DFT results

crystal & space group & theory & result \\
\hline
InHfSbO$_{6}$ & P$\bar{3}$1c & DFT (r2SCAN) & 11 component of the elastic stiffness tensor in Voigt notation 324 GPa; 12 component of the elastic stiffness tensor in Voigt notation 151 GPa; 13 component of the elastic stiffness tensor in Voigt notation 113 GPa; 33 component of the elastic stiffness tensor in Voigt notation 193 GPa; 44 component of the elastic stiffness tensor in Voigt notation 78.2 GPa; 15 component of the elastic stiffness tensor in Voigt notation -2.7 GPa \\
Zr$_{4}$Ir & I4/m & DFT (r2SCAN) & ρλ along the worst axis 15.4 ×10⁻¹⁶ Ω m² \\